Simulation summary

Formula, Space group, Case, Theory, Result
LuOBr, "P4/nmm, #129", using the LaOBr cell parameters, DSH, calculated smallest valence-to-conduction band gap at the same k-point 5.341 eV
HgGa4P4S, "R3m, #160", -, r2SCAN, effective mass of electrons 0.13 m₀
tetragonal LaNbO4, -, +1.6% (001) biaxial strain, optB86b-vdW, "ΔE vs. the undeformed cell 5.005 meV/atom; average in-plane normal stress (+ tensile, − compressive) 3.705 GPa"
LaScGa2, "Fm-3m, #225", -, TPSS, formation enthalpy -0.57 eV per atom